First-principles data

| formula | system | functional | remark | result |
|---|---|---|---|---|
| interstitial H in the subsurface region of the Si-terminated h-MoSi<sub>2</sub>(10-11) surface | 1.4 H atoms/nm², most stable site 2.15 to 4.3 Å deep | rev-vdW-DF2 | - | H vib. freq. (fixed host, min. of 3 modes) 773 cm^-1; vibrational wavenumber of H in the frozen host (intermediate mode of three) 1130 cm^-1; highest of the three vibrational frequencies of H (host atoms fixed) 1361 cm^-1 |
| Mo(111) with subsurface interstitial H | 1.9 H atoms/nm², most stable site 2.15 to 4.3 Å deep | rev-vdW-DF2 | - | H vib. freq. (fixed host, min. of 3 modes) 1012 cm^-1; vibrational wavenumber of H in the frozen host (intermediate mode of three) 1472 cm^-1; highest of the three vibrational frequencies of H (host atoms fixed) 1501 cm^-1 |
| Si/Ti-terminated Ti<sub>5</sub>Si<sub>3</sub>(0001) with H at the transition state for inward diffusion | the most weakly bound atom of an adsorbed layer of 10.4 H atoms/nm² (5 per cell), with the others left on the surface, between its most stable site on the surface and that up to 2.15 Å deep | rev-vdW-DF2 | the highest saddle may be that of a move along the surface; the saddle leads to a state with another adatom moved | smaller of the two hydrogen normal-mode frequencies transverse to the reaction path with the host immobilized 963 cm^-1; vibrational wavenumber of H in the frozen host (upper of two modes normal to the path) 1488 cm^-1 |